Simulation summary

compound, symmetry, case, method, calculated E_gap [eV]
V₂TiReS₈, #25, -, HISS, 0.00
Mn₂GeBr₆, #162, P3̄1m atomic arrangement with 67% mixed pairs, HSE06 hybrid DFT, 3.85